Computed values

Compound & Symmetry & Theory & Result \\
\hline
tetragonal MnP3Rh4Y2 & P-4m2, #115 & r2SCAN & number of 4d electrons per yttrium atom in filled states 2.1; band center ε_4d − E$_{F}$ of occupied Y states -3.04 eV; number of 3d electrons per manganese atom in filled states 5.6; band center ε_3d − E$_{F}$ of occupied Mn states -3.00 eV; number of 4d electrons per rhodium atom in filled states 8.3; band center ε_4d − E$_{F}$ of occupied Rh states -3.47 eV \\
Cs2RbIrO6 & Fm-3m & r2SCAN & number of 2p electrons per oxygen atom in filled states 4.8; barycentre of the filled part of the O 2p band referenced to the valence band edge E$_{v}$ -1.71 eV \\
Au$_{3}$AgLa$_{2}$Ge$_{4}$ & P-4m2, no. 115 & r2SCAN & number of 5d electrons per gold atom in filled states 9.5; band center ε_5d − E$_{F}$ of occupied Au states -5.46 eV; number of 4s electrons per germanium atom in filled states 1.5; band center ε_4s − E$_{F}$ of occupied Ge states -8.69 eV; number of 4p electrons per germanium atom in filled states 3.0; band center ε_4p − E$_{F}$ of occupied Ge states -3.36 eV \\
VBa$_{2}$O$_{4}$Cl & Pbcm, no. 57 & r2SCAN & number of 3p electrons per chlorine atom in filled states 5.8; barycentre of the filled part of the Cl 3p band referenced to the valence band edge E$_{v}$ -0.93 eV \\